First-principles data

Within r2SCAN, an O atom (bonded to 2 In, 1 Ga and 1 Zn; 2.70 Å from the defect) at interstitial H (charge -1; as H on metal; nearest metals Zn at 1.7 Å, In at 1.8 Å, Ga at 3.0 Å, Zn at 3.0 Å and Ga at 3.5 Å) in amorphous InGaZnO4 cooled from the melt at 270 K/ps (remark: such values missed their lab check; a learned potential made the glass; usually not the lowest form at this charge) is found to have a quadrupole coupling C_Q of ¹⁷O of -3.19 MHz and a field-gradient asymmetry η of 0.64.
Within LAK on r²SCAN geometries, an O atom (bonded to 1 In and 2 Ga; 3.42 Å from the defect) at an O vacancy holding two H (charge +2; as one H on metal and a hydroxyl; the missing O was bonded to 1 In and 2 Ga; nearest metals Ga at 1.7 Å, Ga at 2.2 Å, In at 2.4 Å, In at 3.2 Å and Ga at 3.4 Å) in amorphous In-Ga-O with In:Ga = 3:1 (remark: such values missed their lab check; a learned potential made the glass; includes a lasting rearrangement of the glass) is found to have a quadrupole coupling C_Q of ¹⁷O of 5.74 MHz.